{"formula": "Ga2In4Sr3", "sg": "C2/m", "xc": "SG4", "density of states N(E) averaged over approximately EF ± 0.2 eV [states/eV per atom]": 0.408}
{"formula": "ordered Ga0.5Al0.5P0.5As0.5", "sg": "P3m1", "case": "(11-20) face, 7.8 Å thick", "xc": "TASK", "electron affinity [eV]": 3.40}
{"formula": "TiRbKBrCl5", "sg": "Imm2", "xc": "DFT-r2SCAN", "atomic volume [Å³ per atom]": 27.8}
{"formula": "Cu2In", "sg": "Fd-3m", "case": "Cd substituting for In, 1 in 8", "xc": "DFT (LDA)", "remark": "doubtful: it includes the strain energy of another functional's geometry", "substitution energy [eV]": 0.24}